CuPt-ordered In2PAs, external pressure of 1 GPa | DFT-PBE | unit cell dimension a 4.267 angstrom | c-axis lattice parameter 20.93 angstrom | ρ 5.066 g/cm3 | mean nearest-neighbour distance 2.592 angstrom